Computed values

CH3O adlayer on Si-terminated MnP-type RhSi(011) (b < a < c), in-plane cell area 1.58 nm² by RPBE//rev-vdW-DF2 (remark: not checked against measurements; the surface itself rearranges) => E_f/adsorbate (mean) at 6.3 per nm², gas references CH4, H2O and H2 0.72 eV, E_f/adsorbate (mean) at 7.6 per nm², gas references CH4, H2O and H2 0.95 eV, E_f/adsorbate (mean) at 8.8 per nm², gas references CH4, H2O and H2 1.16 eV, E_f/adsorbate (mean) at 10.1 per nm², gas references CH4, H2O and H2 1.36 eV
N(CH3)2 adlayer on the Al/Co-terminated CoAl(110) surface, in-plane cell area 0.91 nm² by rev-vdW-DF2 (remark: not checked against measurements; the surface itself rearranges; at best metastable in rev-vdW-DF2; a forced packing, past saturation) => E_f/adsorbate (mean) at 8.8 per nm², gas references CH4, NH3 and H2 3.74 eV
Mo adlayer on the Si-terminated Mo3Si(110) surface, in-plane cell area 1.35 nm² by RPBE//rev-vdW-DF2 (remark: not checked against measurements; lies above a mixture of thinner and denser layers in rev-vdW-DF2) => mean formation energy per adsorbate at 3.0 per nm², against Mo(s) 0.74 eV, mean formation energy per adsorbate at 5.9 per nm², against Mo(s) 0.61 eV, mean formation energy per adsorbate at 8.9 per nm², against Mo(s) 0.60 eV, mean formation energy per adsorbate at 10.3 per nm², against Mo(s) 0.57 eV, mean formation energy per adsorbate at 11.8 per nm², against Mo(s) 0.53 eV, mean formation energy per adsorbate at 13.3 per nm², against Mo(s) 0.51 eV
adlayer of TaCp on Si-terminated TaSi2(10-12), in-plane cell area 1.53 nm² by RPBE//rev-vdW-DF2 (remark: not checked against measurements; the surface itself rearranges) => ΔE_f per adsorbate at 2.0 nm^-2 vs. Ta(s), CH4(g), H2(g), mean 5.02 eV, ΔE_f per adsorbate at 2.6 nm^-2 vs. Ta(s), CH4(g), H2(g), mean 5.26 eV, ΔE_f per adsorbate at 3.3 nm^-2 vs. Ta(s), CH4(g), H2(g), mean 5.63 eV, ΔE_f per adsorbate at 3.9 nm^-2 vs. Ta(s), CH4(g), H2(g), mean 6.08 eV
an adlayer of NH on Al-terminated Al3Ti(110), 1.4 nm² cell by r2SCAN+rVV10//rev-vdW-DF2 (remark: not checked against measurements; the surface itself rearranges; at best metastable in rev-vdW-DF2; may be far too high, as forms that rebuild the surface were set aside) => adlayer formation energy per adsorbate at 15.0/nm², with gaseous NH3 and H2 as reference states -0.77 eV
atomic Cl adlayer on Co/Si-terminated CoSi2(110), in-plane cell area 1.21 nm² by rev-vdW-DF2 (remark: not checked against measurements) => E_form per adsorbate (mean, 10.7 nm⁻², Cl2(g) reference) -1.68 eV, E_form per adsorbate (mean, 13.2 nm⁻², Cl2(g) reference) -1.27 eV
surface-bound CH3O on the (0001) facet of ruthenium, in-plane cell area 1.02 nm² by rev-vdW-DF2 => E_f/adsorbate (mean) at 1.0 per nm², gas references CH4, H2O and H2 0.34 eV, E_f/adsorbate (mean) at 2.0 per nm², gas references CH4, H2O and H2 0.37 eV, E_f/adsorbate (mean) at 3.9 per nm², gas references CH4, H2O and H2 0.45 eV, E_f/adsorbate (mean) at 5.9 per nm², gas references CH4, H2O and H2 0.54 eV, E_f/adsorbate (mean) at 6.9 per nm², gas references CH4, H2O and H2 0.56 eV, E_f/adsorbate (mean) at 7.9 per nm², gas references CH4, H2O and H2 0.61 eV
surface-bound Al(CH3) on the (211) facet of rhodium, in-plane cell area 1.07 nm² by optB88-vdW//rev-vdW-DF2 (remark: not checked against measurements) => ΔE_f per adsorbate at 10.3 nm^-2 vs. Al(s), CH4(g), H2(g), mean -1.38 eV, ΔE_f per adsorbate at 11.2 nm^-2 vs. Al(s), CH4(g), H2(g), mean -1.19 eV
acac overlayer on the mixed Ni/Si termination of NiSi(111), 1.54 nm² cell, acac: acetylacetonate by rev-vdW-DF2 (remark: not checked against measurements) => E_f/adsorbate (mean) at 0.6 per nm², gas references CH4, H2O and H2 3.04 eV, E_f/adsorbate (mean) at 1.3 per nm², gas references CH4, H2O and H2 2.95 eV, E_f/adsorbate (mean) at 1.9 per nm², gas references CH4, H2O and H2 3.05 eV, E_f/adsorbate (mean) at 2.6 per nm², gas references CH4, H2O and H2 3.17 eV
adlayer of Cp on Si-terminated HfSi(210) (axes b < c < a), in-plane cell area 2.14 nm² by r2SCAN+rVV10//rev-vdW-DF2 (remark: not checked against measurements; at best metastable in rev-vdW-DF2; a forced packing, past saturation; lies above a mixture of thinner and denser layers in rev-vdW-DF2) => adlayer formation energy per adsorbate at 4.2/nm², with gaseous CH4 and H2 as reference states 5.93 eV
layer of P adatoms on tetragonal MoSi2(110) with Mo/Si termination, in-plane cell area 1.25 nm² by rev-vdW-DF2 (remark: not checked against measurements; at best metastable in rev-vdW-DF2) => adlayer formation energy per adsorbate at 16.8/nm², with gaseous PH3 and H2 as reference states -0.39 eV
atomic chlorine adsorbed as a layer on Mo(110), in-plane cell area 1.12 nm² by rev-vdW-DF2 (remark: at best metastable in rev-vdW-DF2; a forced packing, past saturation) => E_form per adsorbate (mean, 14.3 nm⁻², Cl2(g) reference) -1.71 eV
N-adsorbed PtSi(011) (Si termination, axis order b < a < c), in-plane cell area 1.58 nm² by rev-vdW-DF2 (remark: not checked against measurements; the surface itself rearranges; may be far too high, as forms that rebuild the surface were set aside) => E_form per adsorbate (mean, 0.6 nm⁻², N2(g) reference) 0.70 eV
Al-terminated Al3Ta(110) with an adlayer of CH3C, in-plane cell area 1.4 nm² by optB88-vdW//rev-vdW-DF2 (remark: not checked against measurements; the surface itself rearranges; lies above a mixture of thinner and denser layers in rev-vdW-DF2) => adlayer formation energy per adsorbate at 8.6/nm², with gaseous CH4 and H2 as reference states 2.50 eV
Cl/RuSi(110) with mixed Ru/Si termination (CsCl-type), in-plane cell area 0.97 nm² by RPBE//rev-vdW-DF2 (remark: not checked against measurements) => E_form per adsorbate (mean, 8.2 nm⁻², Cl2(g) reference) -1.10 eV, E_form per adsorbate (mean, 9.3 nm⁻², Cl2(g) reference) -1.00 eV, E_form per adsorbate (mean, 10.3 nm⁻², Cl2(g) reference) -0.82 eV, E_form per adsorbate (mean, 12.3 nm⁻², Cl2(g) reference) -0.52 eV
Me-amd-covered Co(0001), 0.85 nm² cell, Me-amd: N,N'-dimethylacetamidinate by rev-vdW-DF2 (remark: not checked against measurements; a forced packing, past saturation) => E_f/adsorbate (mean) at 4.7 per nm², gas references CH4, NH3 and H2 4.37 eV
atomic silicon adsorbed as a layer on Pt(111), in-plane cell area 1.29 nm² by rev-vdW-DF2 (remark: the surface itself rearranges) => adlayer formation energy per adsorbate at 11.7/nm², with gaseous SiH4 and H2 as reference states -1.03 eV, adlayer formation energy per adsorbate at 14.8/nm², with gaseous SiH4 and H2 as reference states -0.86 eV
layer of O adatoms on the Si-terminated TiSi(210) surface (b < c < a setting), in-plane cell area 0.97 nm² by r2SCAN+rVV10//rev-vdW-DF2 (remark: not checked against measurements; may be too high, as it was run without spin) => E_form per adsorbate (mean, 1.0 nm⁻², O2(g) reference) -4.12 eV, E_form per adsorbate (mean, 4.1 nm⁻², O2(g) reference) -4.08 eV, E_form per adsorbate (mean, 6.2 nm⁻², O2(g) reference) -4.04 eV, E_form per adsorbate (mean, 8.2 nm⁻², O2(g) reference) -4.00 eV
NH2-covered Ni-terminated δ-Ni2Si(100), indexed with b < a < c, in-plane cell area 1.05 nm² by r2SCAN+rVV10//rev-vdW-DF2 (remark: not checked against measurements; the surface itself rearranges; may be far too high, as forms that rebuild the surface were set aside) => adlayer formation energy per adsorbate at 13.4/nm², with gaseous NH3 and H2 as reference states -0.03 eV
NH adsorbed on Al-terminated θ-CuAl2(001), in-plane cell area 1.46 nm² by r2SCAN+rVV10//rev-vdW-DF2 (remark: not checked against measurements) => adlayer formation energy per adsorbate at 0.7/nm², with gaseous NH3 and H2 as reference states -1.44 eV, adlayer formation energy per adsorbate at 2.7/nm², with gaseous NH3 and H2 as reference states -1.60 eV, adlayer formation energy per adsorbate at 5.5/nm², with gaseous NH3 and H2 as reference states -1.63 eV
Si-terminated NbSi2(10-12) with an adlayer of CH, in-plane cell area 1.53 nm² by optB88-vdW//rev-vdW-DF2 (remark: not checked against measurements) => adlayer formation energy per adsorbate at 0.7/nm², with gaseous CH4 and H2 as reference states 0.71 eV, adlayer formation energy per adsorbate at 2.0/nm², with gaseous CH4 and H2 as reference states 0.73 eV, adlayer formation energy per adsorbate at 3.9/nm², with gaseous CH4 and H2 as reference states 0.93 eV, adlayer formation energy per adsorbate at 5.9/nm², with gaseous CH4 and H2 as reference states 1.04 eV
surface-bound CH on the (111) facet of iridium, in-plane cell area 1.03 nm² by RPBE//rev-vdW-DF2 => adlayer formation energy per adsorbate at 13.6/nm², with gaseous CH4 and H2 as reference states 1.50 eV, adlayer formation energy per adsorbate at 15.5/nm², with gaseous CH4 and H2 as reference states 1.66 eV
an adlayer of OH on Si-terminated tetragonal WSi2(112), 1.24 nm² cell by optB88-vdW//rev-vdW-DF2 (remark: not checked against measurements; the surface itself rearranges) => adlayer formation energy per adsorbate at 7.2/nm², with gaseous H2O and H2 as reference states -1.28 eV, adlayer formation energy per adsorbate at 9.6/nm², with gaseous H2O and H2 as reference states -1.22 eV, adlayer formation energy per adsorbate at 12.1/nm², with gaseous H2O and H2 as reference states -1.17 eV, adlayer formation energy per adsorbate at 14.5/nm², with gaseous H2O and H2 as reference states -1.07 eV
an adlayer of atomic O on Si-terminated IrSi(011) (axes b < a < c), 1.57 nm² cell by RPBE//rev-vdW-DF2 (remark: not checked against measurements; the surface itself rearranges; may be far too high, as forms that rebuild the surface were set aside) => E_form per adsorbate (mean, 14.0 nm⁻², O2(g) reference) -1.88 eV, E_form per adsorbate (mean, 14.6 nm⁻², O2(g) reference) -1.77 eV
an adlayer of atomic N on Al-terminated γ-TiAl(110), 1.37 nm² cell by optB88-vdW//rev-vdW-DF2 (remark: not checked against measurements; the surface itself rearranges; lies above a mixture of thinner and denser layers in rev-vdW-DF2) => E_form per adsorbate (mean, 6.6 nm⁻², N2(g) reference) -1.86 eV, E_form per adsorbate (mean, 8.8 nm⁻², N2(g) reference) -1.76 eV
layer of O adatoms on the Si-terminated C49-TiSi2(021) surface (a < c < b setting), in-plane cell area 1.36 nm² by r2SCAN+rVV10//rev-vdW-DF2 (remark: not checked against measurements; the surface itself rearranges; lies above a mixture of thinner and denser layers in rev-vdW-DF2; may be far too high, as forms that rebuild the surface were set aside) => E_form per adsorbate (mean, 13.3 nm⁻², O2(g) reference) -3.80 eV
atomic C adlayer on Al/Ir-terminated IrAl(110), in-plane cell area 1.02 nm² by rev-vdW-DF2 (remark: not checked against measurements) => adlayer formation energy per adsorbate at 1.0/nm², with gaseous CH4 and H2 as reference states 2.34 eV, adlayer formation energy per adsorbate at 3.9/nm², with gaseous CH4 and H2 as reference states 2.68 eV, adlayer formation energy per adsorbate at 4.9/nm², with gaseous CH4 and H2 as reference states 2.82 eV, adlayer formation energy per adsorbate at 5.9/nm², with gaseous CH4 and H2 as reference states 2.88 eV
an adlayer of atomic Si on Si-terminated NiSi2(111), 1.15 nm² cell by rev-vdW-DF2 (remark: not checked against measurements; lies above a mixture of thinner and denser layers in rev-vdW-DF2) => adlayer formation energy per adsorbate at 5.2/nm², with gaseous SiH4 and H2 as reference states -0.03 eV, adlayer formation energy per adsorbate at 10.4/nm², with gaseous SiH4 and H2 as reference states -0.06 eV, adlayer formation energy per adsorbate at 13.0/nm², with gaseous SiH4 and H2 as reference states -0.06 eV
layer of F adatoms on the Mo/N-terminated β-Mo2N(001) surface, in-plane cell area 1.08 nm² by optB88-vdW//rev-vdW-DF2 (remark: not checked against measurements; the surface itself rearranges; may be far too high, as forms that rebuild the surface were set aside) => E_form per adsorbate (mean, 22.2 nm⁻², F2(g) reference) -2.58 eV
layer of adsorbed NH2 on Si-terminated ZrSi2(021) (lattice parameters c < a < b), in-plane cell area 0.92 nm² by r2SCAN+rVV10//rev-vdW-DF2 (remark: not checked against measurements; the surface itself rearranges; at best metastable in rev-vdW-DF2; may be far too high, as forms that rebuild the surface were set aside) => adlayer formation energy per adsorbate at 15.3/nm², with gaseous NH3 and H2 as reference states -0.24 eV
adlayer of WCp on W(110), in-plane cell area 1.14 nm² by optB88-vdW//rev-vdW-DF2 (remark: not checked against measurements) => ΔE_f per adsorbate at 0.9 nm^-2 vs. W(s), CH4(g), H2(g), mean 4.80 eV, ΔE_f per adsorbate at 3.5 nm^-2 vs. W(s), CH4(g), H2(g), mean 4.22 eV, ΔE_f per adsorbate at 5.3 nm^-2 vs. W(s), CH4(g), H2(g), mean 5.33 eV
an adlayer of atomic Cl on Si-terminated Mo5Si3(110), 1.01 nm² cell by optB88-vdW//rev-vdW-DF2 (remark: not checked against measurements) => E_form per adsorbate (mean, 9.0 nm⁻², Cl2(g) reference) -1.88 eV, E_form per adsorbate (mean, 9.9 nm⁻², Cl2(g) reference) -1.72 eV